r²SCAN+D3(BJ) run on germanium(IV) selenide (GeSe2), 2D sheet, double layer, interlayer rotation 180°, Se over a subsurface Se site finished: binding energy of the two layers = 0.303 J/m²
PBE+D3(BJ) run on AsSbSe2Te, 2D sheet, two monolayers stacked with a 180° twist, selenium above arsenic finished: binding energy of the two layers = 0.406 J/m²
LDA run on gallium monoselenide (GaSe), 2D sheet, bilayer, parallel stacking, Se over Se finished: binding energy of the two layers = 0.066 J/m²
PET-OMat-S+D3(BJ) (machine-learned potential) run on InGaSSe, 2D sheet, bilayer, parallel stacking, Se over S finished: binding energy of the two layers = 0.189 J/m²
SevenNet-0+D3(BJ) (machine-learned potential) run on dibismuth tritelluride (Bi2Te3), 2D sheet, bilayer, parallel stacking, Te over Te finished: binding energy of the two layers = 0.274 J/m²
PET-MAD-S 1.6+D3(BJ) (machine-learned potential) run on MoSeTe, 2D sheet, bilayer, parallel stacking, Se over Te finished: binding energy of the two layers = 0.286 J/m²
SevenNet-l3i5+D3(BJ) (machine-learned potential) run on Sb2SeTe2, 2D sheet, double layer, no relative rotation, selenium above deeper-lying tellurium finished: binding energy of the two layers = 0.443 J/m²
PBE+D3(BJ) run on ScSbTe3, 2D sheet, double layer, interlayer rotation 180°, Te over a subsurface Te site finished: binding energy of the two layers = 0.380 J/m²
LDA run on vanadium(IV) sulfide (VS2), 2D sheet, 2L, θ = 180°, S-over-hollow registry (remark: doubtful) finished: binding energy of the two layers = 0.382 J/m²
PBE+D3(BJ) run on tungsten(IV) sulfide (WS2), 2D sheet, bilayer, parallel stacking, S over S finished: binding energy of the two layers = 0.356 J/m²
LDA run on molybdenum(IV) telluride (MoTe2), 2D sheet, two monolayers stacked with a 180° twist, tellurium above molybdenum finished: binding energy of the two layers = 0.249 J/m²
PBE+D3(BJ) run on indium(II) selenide (InSe), 2D sheet, 180°-twisted bilayer, Se-on-Se stacking finished: binding energy of the two layers = 0.189 J/m²
LDA run on BiAsSe2Te, sheet, two layers, turned 180°, Te over Se finished: binding energy of the two layers = 0.119 J/m²
PBE+D3(BJ) run on tin ditelluride (SnTe2), 2D sheet, two monolayers stacked with a 180° twist, tellurium above tin finished: binding energy of the two layers = 0.482 J/m²
PBE+D3(BJ) run on GaS, sheet, two layers, turned 180°, S over Ga finished: binding energy of the two layers = 0.278 J/m²
optB88-vdW run on indium(II) sulfide (InS), 2D sheet, 180°-twisted bilayer, S-on-S stacking finished: binding energy of the two layers = 0.214 J/m²